Simulation summary

trigonal Zr3Se2Te4 [P-3m1, no. 164], -2.25% biaxial strain in the (0001) plane, other dimensions held | HSE06+D3(BJ) | average DOS within approximately ±0.2 eV of the Fermi level: 0.231 states/eV per atom | strain energy: 9.409 meV atom⁻¹ | mean in-plane stress (negative in compression): -2.593 GPa
tetragonal PdPtSi [P4/nmm, no. 129] | r²SCAN | average DOS within approximately ±0.2 eV of the Fermi level: 0.272 states/eV per atom
cubic Ti3Cu [Pm-3m, no. 221], +0.5% biaxial strain in the (110) plane | WC | average DOS within approximately ±0.2 eV of the Fermi level: 1.663 states/eV per atom | Fermi velocity averaged over the Fermi surface: 1.652 10⁵ m/s
CrCo2Ge [P4/mmm], +1.6% biaxial strain in the (110) plane, other dimensions held | r²SCAN | average DOS within approximately ±0.2 eV of the Fermi level: 0.459 states/eV per atom | Fermi velocity averaged over the Fermi surface: 2.768 10⁵ m/s | DOS spin polarization near E_F: 63.54 % | maximum site-projected spin moment: 2.350 Bohr magnetons | strain energy: 8.282 meV atom⁻¹ | mean in-plane stress (negative in compression): 7.007 GPa
tetragonal HgRhSi2 [P4/nmm, no. 129] | r²SCAN | average DOS within approximately ±0.2 eV of the Fermi level: 0.278 states/eV per atom
hexagonal YSi2 [P6/mmm, no. 191], +2% uniaxial strain along [0001], other dimensions held | TPSS | average DOS within approximately ±0.2 eV of the Fermi level: 0.570 states/eV per atom | Fermi velocity averaged over the Fermi surface: 7.162 10⁵ m/s
cubic NbCoCu4 [F-43m, no. 216], -3% biaxial strain in the (001) plane | GGA-PBEsol (remark: doubtful: the average over energy may be far from the value at the Fermi level itself, and can even change the other way) | average DOS within approximately ±0.2 eV of the Fermi level: 0.414 states/eV per atom
tetragonal URhGa5 [P4/mmm, no. 123], +0.8% uniaxial strain along [100] | MS1 | average DOS within approximately ±0.2 eV of the Fermi level: 0.582 states/eV per atom
tetragonal NbW4Mo5 [P4/mmm, no. 123] | vdW-DF2 (remark: doubtful) | average DOS within approximately ±0.2 eV of the Fermi level: 0.604 states/eV per atom
tetragonal CoRuCuAl2 [P4mm, no. 99], +1.8% shear strain between [001] and [100] | DFT-LDA | average DOS within approximately ±0.2 eV of the Fermi level: 0.711 states/eV per atom
SrPtGa6 [P4/mmm] | r²SCAN | average DOS within approximately ±0.2 eV of the Fermi level: 0.271 states/eV per atom
rhombohedral NbVRu3Si2 [R3m, no. 160] | GGA-PBEsol | average DOS within approximately ±0.2 eV of the Fermi level: 0.129 states/eV per atom